Computed values

Within DFT (r2SCAN), a (110) slab of Co5InAl4 (space group P4/mmm) (4.0 Å film) (remark: doubtful) is found to have a work function Φ of 4.49 eV.

A (110) slab of IrGe (space group Pnma) (7.5 Å film) was studied in HSE03, where its work function Φ equals 4.79 eV.

Within hybrid DFT (HSE06), a (100) slab of YFeGe (space group I4/mmm) (4.0 Å film) (remark: doubtful) is found to have a work function Φ of 3.37 eV.

Within optB86b-vdW, the (001) surface of HfAs (space group Cmcm) (10.9 Å film) is found to have a work function Φ of 3.44 eV.

A (010) slab of MgMnZn6 (space group Amm2) (4.1 Å film) was studied in BEEF-vdW, where its work function Φ equals 4.27 eV.

Within DFT-LDA, a (010) slab of Ag3SiTe4 (space group Pmn2_1) (7.6 Å film) is found to have a work function Φ of 5.29 eV.

A (111) slab of β-cobalt (10.0 Å film) was studied in hybrid DFT (HSE06), where its work function Φ equals 4.61 eV. When Co (fcc, Fm-3m) is measured, the work function is 5 eV.

Within MGGAC, Vac(Sb)× (site 3 of 3) in a sheet of BiSbSeTe2 (30-atom cell) (remark: doubtful: the cell, or its vacuum, may be too small for this result) is found to have a work function Φ of 5.60 eV.

The (010) surface of Fe5As (space group Cmmm) (11.8 Å film) was studied in BEEF-vdW, where its work function Φ equals 5.19 eV.

Within r2SCAN+SOC, the (100) surface of HfPt2Cu (space group I4/mmm) (7.9 Å film) is found to have a work function Φ of 4.68 eV.

The (010) surface of IrIn3 (space group Cmcm) (9.6 Å film) was studied in optPBE-vdW, where its work function Φ equals 4.15 eV.

The (100) surface of IrCu (space group P4/nmm) (10.8 Å film) was studied in DFT (r2SCAN), where its work function Φ equals 4.81 eV.

A (100) slab of NbPt6Ni2 (space group C2/m) (11.0 Å film) was studied in DFT (PBEsol), where its work function Φ equals 5.20 eV.

A (110) slab of Sc4ZrAg5 (space group P4/mmm) (7.1 Å film) was studied in DFT (PBEsol), where its work function Φ equals 3.65 eV.

A (100) slab of Zr2PdAl2 (space group P4/mbm) (16.2 Å film) was studied in hybrid DFT (HSE06), where its work function Φ equals 3.41 eV.

Within HSEsol, a (110) slab of Ti4RuAg (space group P4/mmm) (6.4 Å film) is found to have a work function Φ of 4.20 eV.

A (100) slab of Zr6PtPd (space group I4/mmm) (4.7 Å film) was studied in hybrid DFT (HSE06), where its work function Φ equals 3.84 eV.

A (010) slab of BaCaZn (space group C2/m) (6.7 Å film) was studied in DFT-LDA, where its work function Φ equals 1.26 eV.

Within DFT (r2SCAN), a (110)-oriented slab of NbCu2 (about 10 Å thick ({100} on the underlying cubic axes), with Ru for the outermost Cu) is found to have a work function Φ of 4.77 eV.

A (100) slab of BaIrSnGe (space group P4/nmm) (8.4 Å film) was studied in DFT (r2SCAN), where its work function Φ equals 2.88 eV.

Within DFT (r2SCAN), the (010) surface of CaAg3Ga3 (space group P21/m) (6.5 Å film) is found to have a work function Φ of 3.88 eV.

Within DFT (r2SCAN), a (10-10) slab of MoNi5 (space group P-62m) (11.3 Å film) is found to have a work function Φ of 4.79 eV.

Within HSE12, a (110) film of KNa2P (about 8 Å thick (on the ordered crystal's own axes), with Ag for the outermost Na) is found to have a work function Φ of 3.30 eV.

Within DFT-LDA, a (010) film of Mg2CuNiGe2 (about 12 Å thick ({001} on the underlying tetragonal axes), with Cd for the outermost Mg) is found to have a work function Φ of 4.31 eV.

Within hybrid DFT (HSE06), the (11-20) surface of ScZnIn (space group P63mc) (4.5 Å film) is found to have a work function Φ of 4.08 eV.

Within DFT-LDA, a (10-10) slab of La3Pt2NiIn3 (space group P-62m) (6.6 Å film) is found to have a work function Φ of 2.97 eV.

Within DFT (PBEsol), a (001)-oriented slab of Mg4PdBi (about 10 Å thick (on the ordered crystal's own axes), with Zn for the outermost Mg) is found to have a work function Φ of 3.92 eV.

A (010) slab of MgPd2 (space group Pnma) (8.2 Å film) was studied in r2SCAN+SOC, where its work function Φ equals 4.17 eV.

A (100) slab of LaYBC2 (space group I4mm) (11.2 Å film) was studied in BEEF-vdW (remark: doubtful: the cells may differ in a second way, such as a distortion that only some of them made, so their differences needn't come from the stated change), where its work function Φ equals 3.77 eV.

Within DFT (PBEsol), a (110) slab of Ti4WRu3 (space group P4/mmm) (10.8 Å film) is found to have a work function Φ of 4.56 eV.

Within DFT-LDA, a 2D form of FeCoPI (space group Pmm2) (2 layers) (remark: doubtful) is found to have a work function Φ of 3.24 eV.

The (001) surface of MnB (space group Cmcm) (8.8 Å film) was studied in PBEsol+SOC, where its work function Φ equals 4.54 eV.